Computed values

The etch step (*Si)2Si(OH)2 + H2O(g) → (*Si)Si(OH)3 + *SiH (H2O breaking the Si-Si back bond; once the site has reacted with 1 H2O) on hydrogen-passivated Si0.5Ge0.5(100)-2×1 surface with a single H bonded to every dimer atom (at the Si that starts bonded to O at 1.64, O at 1.65, Si at 2.36 and Si at 2.36 Å, whose 2.36 Å bond breaks, 1.22 nm² cell) was studied in r²SCAN+rVV10 (remark: one random arrangement of the alloy), where its change Δp in the outward component of the cell's electric dipole moment from the starting surface to the activated complex equals -0.06 e Å, its net charge on the reacting O atom at the transition state from Hirshfeld population analysis equals -0.12 e, its net charge on the reacting H atom at the transition state from Hirshfeld population analysis equals 0.14 e and its change in outward dipole moment per cell from the initial surface to the adsorbed products equals -0.10 e Å. The etch step (*Ge)2(*GeBr)GeBr + HBr(g) → (*Ge)2GeBr2 + *GeHBr (HBr breaking the Ge-Ge dimer bond) on Br/Ge(100)-(2×1) with Br-Ge-Ge-Br dimers (1.28 nm² cell) was studied in r²SCAN+rVV10, where its change Δp in the outward component of the cell's electric dipole moment from the starting surface to the activated complex equals 0.03 e Å, its net charge on the reacting Br atom at the transition state from Hirshfeld population analysis equals -0.01 e, its net charge on the reacting H atom at the transition state from Hirshfeld population analysis equals -0.01 e and its change in outward dipole moment per cell from the initial surface to the adsorbed products equals 0.00 e Å. The etch step (*O)3SnF + HCl(g) → (*O)2SnClF···*OH (HCl adding across the Sn-O back bond; Sn in place of the reacting Si atom) on low-cristobalite SiO2(101) carrying 4.9 single silanol (≡Si–OH) sites per nm² (1.63 nm² cell) was studied in r²SCAN+rVV10, where its change in outward dipole moment per cell from the initial surface to the adsorbed products equals -0.07 e Å. Within r²SCAN+rVV10, the etch step (*Si)3Si(OH) + HBr(g) → (*Si)3SiBr + H2O(g) (HBr replacing OH) on Si(111):OH (one OH bound to each first-layer Si) (1.15 nm² cell) is found to have a shift in the out-of-plane dipole per cell relative to the pre-step surface (positive toward vacuum, after reaction and loss of any volatile product) of -0.16 e Å. The etch step (*N)3SiF + HCl(g) → (*N)2SiClF + *NH (HCl breaking the Si-N back bond) on amorphous Si3N4 with 4.3 NH2 and 4.3 NH per nm² (at the Si that starts bonded to F at 1.61, N at 1.74, N at 1.74 and N at 1.75 Å, whose 1.74 Å bond breaks, 1.16 nm² cell) was studied in r²SCAN+rVV10 (remark: one patch of a glass that a learned potential made; one site of one small amorphous model; the saddle covers only a later part of the step; the surface is metastable, as it has a lower form), where its change Δp in the outward component of the cell's electric dipole moment from the starting surface to the activated complex equals -0.49 e Å, its net charge on the reacting N atom at the transition state from Hirshfeld population analysis equals -0.25 e, its net charge on the reacting Si atom at the transition state from Hirshfeld population analysis equals 0.52 e, its net charge on the reacting Cl atom at the transition state from Hirshfeld population analysis equals -0.28 e and its net charge on the reacting H atom at the transition state from Hirshfeld population analysis equals 0.05 e.